DFT results

Crystal, Symmetry, Functional, Remark, Result
Ti4Ag3Au5, Imm2, TPSS, doubtful: it includes the strain energy of another functional's geometry, energy of formation -0.20 eV per atom
Cs2SnClBr5, No. 107, r²SCAN, -, bulk modulus 11 GPa